Calculated properties

Q: What does DFT (LDA) give for Sb2Se2Te in R3m (remark: doubtful: it includes the strain energy of another functional's geometry)?
A: The enthalpy of formation is -0.21 eV per atom.